{"formula": "α-quartz SiO2", "sg": "P3221", "case": "vacancy of Si, charge -1, spin 1/2, about C1 symmetry, nucleus: O with 2 Si at 1.61 Å, 2.5 Å from the atom with the most spin", "xc": "r2SCAN on HSE06 geometries", "remark": "this charge is never the stable one", "¹⁷O quadrupolar coupling constant C_Q [MHz]": -5.18, "local spin population from Voronoi analysis [electrons]": 0.047}
{"formula": "ordered Hf0.5Zr0.5O2", "sg": "Pc", "case": "(Al(Zr) + Vac(O)) complex, polar orthorhombic phase, Hf and Zr in alternate (001) planes, charge +2, spin 1/2, on the O site with 2 Hf and 2 Zr at a mean 2.19 Å, about C1 symmetry, nucleus: O with 2 Zr at 2.04 to 2.29 Å and 1 Hf at 2.07 Å, 2.61 Å from the atom with the most spin", "xc": "HSE06", "smallest-magnitude principal value of the ¹⁷O hyperfine tensor [MHz]": -4.44, "¹⁷O HFC principal value A_ii (second largest in magnitude) [MHz]": -4.77, "¹⁷O principal hyperfine coupling constant (largest in magnitude) [MHz]": -39.1, "A_iso^core(¹⁷O) [MHz]": 9.64}
{"formula": "GaN(0001) surface with three F atoms per four surface Ga atoms", "xc": "PBEsol ΔSCF on r2SCAN+rVV10 geometries", "remark": "its lab check passed, but had no case like this; the slab has an unscreened polarization field", "bulk-like N 1s binding energy at about 6 Å depth (vacuum-level reference, calibrated using one measured line) [eV]": 404.34}
{"formula": "P2O5-SiO2 glass with an atomic ratio Si:P of 8:1 (model composition Si32P4O74)", "case": "one CO molecule, most stable site in a single supercell, center 2.93 Å from the nearest unperturbed host atom, shortest guest–host distance d(C–O) = 2.82 Å", "xc": "r2SCAN on r2SCAN+rVV10 geometries", "remark": "not checked against measurements; the glass is a bond-switching model", "dissolution energy (referenced to the free gas, negative if favorable) [eV]": -0.04}
{"formula": "unmodified Cu2O (111) surface", "case": "ordered monolayer of the sulfonic acid C18H38O3S (R-SO3H → RSO3* + H*, R = octadecyl, H* on a surface anion), molecules packed at 3.23 per nm², 1 to a cell", "xc": "r2SCAN+rVV10 on rev-vdW-DF2 geometries", "remark": "not checked against measurements; a non-stoichiometric surface may be more stable; includes a rearrangement of the surface", "grafting energy per molecule from the vapour onto the ungrafted surface (favourable when negative) [eV]": -3.61}
{"formula": "copper", "sg": "Fm-3m", "case": "one boron atom captured by a single vacancy", "xc": "r2SCAN", "remark": "not checked against measurements", "log10 of the vacancy-to-host-atom ratio at which half of the boron is trapped at 100 °C": -16.8, "log10 of the vacancy-to-host-atom ratio at which half of the boron is trapped at 400 °C": -10.3, "log10 of the vacancy-to-host-atom ratio at which half of the boron is trapped at 800 °C": -7.3}
{"formula": "SiO2/Si3N4 interface", "case": "N atom (bonded to 3 Si at 1.67 to 1.78 Å; 2.8 Å from the defect's centre; 6.5 Å into the amorphous Si3N4 from the interface) at an N vacancy (charge +1; 4.6 Å into the amorphous Si3N4 from the interface) in a stack", "xc": "r2SCAN ΔSCF on HSE06 geometries", "remark": "atoms' shifts narrowly missed their lab check; one small model of the interface", "ΔBE (N 1s, same atom, with defect minus without) [eV]": 0.14}
{"formula": "free pair of neutral argon and cobalt atoms", "case": "b = 0 trajectory on the lowest electronic state found, as a function of relative translational energy", "xc": "scalar-relativistic ωB97M-V", "remark": "not checked against measurements", "classical turning point at 1000 eV [Å]": 0.4888, "classical turning point at 3000 eV [Å]": 0.327}
{"formula": "Si-Si bond hydrolysis (Si cluster model: Si(SiH3)F2-SiH3, assisting base: ethylenediamine, solvent: water)", "case": "microsolvated by 3 extra waters, 1 mol/L etchant, associative route", "xc": "B3LYP-D4/C-PCM", "remark": "this method missed its lab check", "increase in Gibbs energy at 25 °C across the pair of points setting the barrier in ωB97M-V [kJ mol⁻¹]": 40.5}
{"formula": "bare (-111)-oriented monoclinic HfO2 surface", "case": "one impact of a neutral 50 eV Ar atom, incident along the normal, aimed at a point 0.1 Å from the highest Hf atom, on a line that passes 1.69 Å from O at the top and 0.10 Å from Hf 0.9 Å below the top, slab at 0 K, at the moment of the greatest force on the projectile", "xc": "RPBE on r2SCAN geometries", "remark": "not checked against measurements; the pseudopotentials make the closest collision's repulsion too high; one trajectory, not a mean", "system potential energy measured from that of the unperturbed target and the free projectile [eV]": 42.17}
{"formula": "low-density a-InGaZnO4 model with ρ = 5.24 g·cm⁻³", "case": "O atom (bonded to 1 In, 1 Ga and 1 Zn; 2.57 Å from the defect) at interstitial H (charge -1; as a hydroxyl; nearest metals Zn at 2.5 Å, Ga at 2.5 Å, In at 2.6 Å, In at 2.7 Å and Zn at 3.0 Å)", "xc": "HSE06 on r2SCAN geometries", "remark": "such values missed their lab check; a learned potential made the glass; metals trap two of the electrons, and in HSE06 such forms are almost never as stable as charge +1; includes a lasting rearrangement of the glass", "electric quadrupole coupling constant C_Q of the O-17 nucleus [MHz]": 3.70}
{"formula": "Al(CH3)2Cp adsorbed on Al/Ni-terminated NiAl(110)", "xc": "r2SCAN+rVV10//rev-vdW-DF2", "remark": "the same calculation in rev-vdW-DF2 missed its lab check on binding energies", "adsorption Gibbs free energy ΔG_ads(T, p) at T = 200 °C and p = 10 Pa, harmonic approximation [eV]": -0.18, "adsorption Gibbs free energy ΔG_ads(T, p) at T = 300 °C and p = 10 Pa, harmonic approximation [eV]": 0.13, "adsorption Gibbs free energy ΔG_ads(T, p) at T = 400 °C and p = 10 Pa, harmonic approximation [eV]": 0.43}